Compound	Space group	Method	Result
Y3ScSb4	P2/c	r²SCAN+rVV10	yttrium 4d density of states at the Fermi energy per eV per yttrium atom 0.15; scandium 3d density of states at the Fermi energy per eV per scandium atom 0.15; antimony 5s density of states at the Fermi energy per eV per antimony atom 0.00; antimony 5p density of states at the Fermi energy per eV per antimony atom 0.083
La2NiAl6Si4	R-3m	r²SCAN	calculated band-gap energy 0.0 eV
Ca2AlTaO6	I4/m	r²SCAN	calculated smallest same-k valence-to-conduction gap with SOC 4.47 eV
MnAu3	P4/mmm	r²SCAN	interband ε_2 at 3 eV 9.1; interband ε_2 at 5 eV 6.3
TlBeMnTe3	Cmcm	HSE	calculated band-gap energy 0.0 eV
Y2AuAl	Amm2	r²SCAN	atomic volume 24 Å³/atom
La4PTe3	I4/mmm	r²SCAN+rVV10	atomic volume 32 Å³/atom
PbTe2	Pnnm	r²SCAN+rVV10	effective mass of electrons 0.52 m_e
LaAg	Cmcm	r²SCAN	spectral extent of optical hyperbolicity 0.00 eV; ⟨ε_2^inter⟩ (800–2500 nm) 41
TlCeP2S7	P2_1/c	r²SCAN+rVV10	per-atom electron population of the occupied Tl(6s) states 2.0; normalized first moment of the occupied Tl 6s projected density of states about the VBM -4.92 eV; per-atom electron population of the occupied Tl(6p) states 0.8; per-atom electron population of the occupied Ce(5d) states 1.7; per-atom electron population of the occupied Ce(4f) states 1.2; normalized first moment of the occupied Ce 4f projected density of states about the VBM -0.24 eV
Ba3GdIrO6	R-3c	r²SCAN	formation energy -2.7 eV per atom
ordered Rb0.5K0.5MnBr3	C2/c	r²SCAN+U+rVV10	largest local spin moment inside an integration sphere 4.40 μ_B; altermagnetic stabilisation energy, min E_other − min E_AM -0.2 meV per magnetic atom
ZrRuIrGa	F-43m	r²SCAN	interband ε_2 at 0.5 eV 13; interband ε_2 at 0.75 eV 17; interband ε_2 at 1 eV 19; interband ε_2 at 1.25 eV 24; interband ε_2 at 1.5 eV 25; interband ε_2 at 2 eV 28
Y2PtAgGa4	Amm2	r²SCAN	atomic volume 19 Å³/atom
ScPd2AgGa2	P-3m1	r²SCAN	C_abs/V of a small sphere in water (400–700 nm) 24 μm²/μm³; C_abs/V of a small sphere in water (700–1350 nm) 5.0 μm²/μm³
ScZr	Pnma	r²SCAN	interband ε_2 at 0.5 eV 54; interband ε_2 at 0.75 eV 37; interband ε_2 at 1 eV 31; interband ε_2 at 1.25 eV 33; interband ε_2 at 1.5 eV 27; interband ε_2 at 2 eV 23